First-principles data

[vdW-DF-C09] X1-La2SiO5, bismuth replacing silicon (Bi_Si), 1 out of 4 (remark: doubtful: it includes the strain energy of another functional's geometry): ΔE_sub = 8.0 eV
[r²SCAN+D3(BJ)] MgV2O2F8 (#12), free-standing 2D crystal, 3-layer slab: energy of cleavage = 0.2 J/m^2
[DFT (r2SCAN)] Ti5Al2CN2 (#166), neutral carbon monovacancy (V_C), supercell size: 40 atoms: average outward movement of the atoms coordinating the defect site = 0.065 Å, largest displacement of a host atom = 0.065 Å
[optB88-vdW] Sn4PtS8Se2 (#8), free-standing 2D crystal, 2-layer slab (remark: doubtful: the reference from which the result counts may be unsound): E_vac − E_VBM = 6.5 eV
[MS-B86bl] Ag2CuAl (#10): density of electronic states g(E) within roughly 0.4 eV on either side of the Fermi level = 0.285 states/eV per atom
[DFT-PBEsol] Y2IrRh (#225), silver replacing iridium (Ag_Ir), 1 out of 8: density of electronic states g(E) within roughly 0.4 eV on either side of the Fermi level = 0.443 states/eV per atom
[r²SCAN+D3(BJ)] KAgC2 (P4/mmm), neutral Ag-on-K antisite, 32-atom cell (remark: doubtful): calculated width of the largest electronic gap close to EF = 1.820 eV, calculated highest occupied to lowest unoccupied eigenvalue gap = 1.820 eV
[PET-MAD-S 1.6 (machine-learned potential)] MgCu6Zn6 (#191): elastic stiffness constant C44 = 23.77 GPa, VRH Poisson's ratio = 0.345, longitudinal sound velocity vl (polycrystalline) = 4.511 km/s, isotropic aggregate VS = 2.196 km/s, Debye temperature derived from elastic moduli = 308.4 K
[r²SCAN+rVV10] NbNi2 (001) surface (#139), slab thickness = 3.9 Å: electron work function = 5.0 eV
[DFT (r2SCAN)] Nb2W5 (10-11) surface (#166), slab thickness = 7.6 Å: mean nearest-neighbour (NN) spacing = 2.640 Å, z_max − z_min of the slab's atomic positions = 6.503 Å, shortest interatomic contact = 2.504 Å
[hybrid DFT (HSE06)] Pb2Sn2SeTe3 (R-3m), neutral Se vacancy, 32-atom cell, from the pure elements (remark: doubtful: it includes the strain energy of another functional's geometry): formation enthalpy = 2.4 eV
[WC] Ti5W (#65): calculated electronic band gap = 0.0 eV
[hybrid DFT (HSE06)] Cu2Al3 (#164), germanium replacing aluminum (Ge_Al) (6-fold site), 1 out of 18: density of electronic states g(E) within roughly 0.4 eV on either side of the Fermi level = 0.228 states/eV per atom
[DFT (r2SCAN)] Ti3Te (111) surface (#221), slab thickness = 14.1 Å: electron work function = 3.8 eV
[DFT-PBEsol] Fe5B2Ge (#140): magnetization M = 1.1 μB/atom
[hybrid DFT (HSE06)] NbW3Se6Te2 (P3m1), Sb substituting for Te (site 1 of 2), 1 in 8: density of electronic states g(E) within roughly 0.4 eV on either side of the Fermi level = 0.277 states/eV per atom